Calculated properties

compound  symmetry  functional  mean atomic volume [Å³ per atom]
Y<sub>3</sub>LuNi<sub>4</sub>Sb<sub>4</sub>  P-43m  PET-OMat-S (machine-learned potential)  21